Computed values

AgMg2InSe4(110) slab (I-42m), Mg2Se2 termination above AgInSe2 and, on the other side, AgInSe2 termination above Mg2Se2 by r2SCAN+rVV10 => mean surface energy 0.56 J/m², filled surface states above valence top 0.20 eV, mean tensile surface stress averaged over directions 0.3 N/m
ordered Mg0.5Zn0.5Se(11-3) slab (Cm), MgZnSe2 termination above MgZnSe2 by r2SCAN+rVV10 => mean surface energy 0.58 J/m², mean tensile surface stress averaged over directions 0.2 N/m
Dy2Co7B3 (P6/mmm), (0001) surface, ending in DyCo2 over 3 Co and, on the other side, ending in 3 Co over Dy by r²SCAN => mean surface energy 2.15 J/m², mean tensile surface stress averaged over directions 0.2 N/m
Sr6Pd2Au(0001) slab (P-31m), 3 Sr termination above 2 Pd and, on the other side, Au termination above 3 Sr by r²SCAN => mean surface energy 0.47 J/m², mean tensile surface stress averaged over directions -0.2 N/m
ordered BaZr0.75Ti0.25O3(101) slab (P4/mmm), O (out of ZrO2) termination above Ba (out of BaO), O (out of TiO2), Ba (out of BaO) and ZrO2 and, on the other side, O (out of BaO) termination above TiO (out of TiO2), O (out of BaO), ZrO (out of ZrO2) and BaO by r²SCAN => mean surface energy 1.27 J/m², filled surface states above valence top 0.90 eV, mean tensile surface stress averaged over directions 1.2 N/m
Mg2SiO4(10-10) slab (P-3m1), O termination above 2 Mg and, on the other side, SiO termination above 2 O by r²SCAN => mean surface energy 1.81 J/m², filled surface states above valence top 0.58 eV, empty surface states below conduction bottom 1.43 eV, mean tensile surface stress averaged over directions 0.1 N/m
ScAgAu3(20-1) slab (Cm), Au termination above Au and Sc and, on the other side, Au termination above Ag by r²SCAN => mean surface energy 1.30 J/m², mean tensile surface stress averaged over directions 1.2 N/m
BeCdSn2P4(121) slab (I-4), half a layer of P termination above Sn by r²SCAN => mean surface energy 0.82 J/m², empty surface states below conduction bottom 0.38 eV, mean tensile surface stress averaged over directions 1.1 N/m